Calculations on GeBO$_2$ in C2 with AFQMC on cohesion (against r²SCAN) yield a correction by AFQMC to the cohesive energy of -0.08 eV per atom.

Calculations on MoN2 in P-6m2 with AFQMC on cohesion (against r²SCAN) yield a correction by AFQMC to the cohesive energy of 0.29 eV per atom.